Calculated properties

Task: estimate the r²SCAN+rVV10 result for La4Pd3SnSb8 in P-42m (no spin).
Answer: density 7.89 g/cm³, cohesive energy 4.43 eV/atom and states at Fermi level 0.286 per eV per atom